Simulation summary

We ran r²SCAN+U on CoTe2O5 (space group Pnma) and found that its formation energy is -1.22 eV/atom.